Simulation summary

When MnHgKBr6 (space group P-31c) is calculated with r2SCAN+U+rVV10, the electron occupation of the 4p subshell per bromine atom is 5.5 and the centroid of the occupied Br 4p PDOS (E_F = 0) is -1.83 eV.